First-principles data

Formula & System & Method & Remark & Trap energy E$_{T}$ − E$_{V}$ for the +1/-1 transition, with respect to the a-Al$_{2}$O$_{3}$ valence band [eV] \\
\hline
H interstitial near the amorphous Al$_{2}$O$_{3}$/amorphous SiO$_{2}$ interface & on the a-SiO$_{2}$ side, 3.6 Å from interface 2, bonds: 1 O at charge +1, 1 Si at charge -1 & r2SCAN meta-GGA & one site in one model; the same calculation in HSE06 missed its lab check & 3.18 \\